First-principles data

| Compound | Space group | Case | Method | Result |
|---|---|---|---|---|
| stannous oxide | Pbcm | two-dimensional crystal, number of layers: 2 | rev-vdW-DF2 | nearest-neighbor distance averaged over all atoms 2.151 Å; vertical distance between the top and bottom atoms 8.591 Å; avg. interlayer spacing 5.918 Å |
| Zr2HfN3 | C2/m | - | DFT-PBE | a 14.12 Å; unit cell dimension b 3.232 Å; c-axis length 6.478 Å; density 9.298 g/cc; nearest-neighbor distance averaged over all atoms 2.265 Å; angle between the a and c axes of the conventional cell 103.2 degrees |
| W4Mo | C2/m | (100) surface, 12.9 Å film | DFT (LDA) | computed electronic band gap 0.00 eV |
| Ir2Co(001) surface | C2/c | 6.5 Å thick film | SevenNet-0 (machine-learned potential) | E_surf 2.48 J/m2 |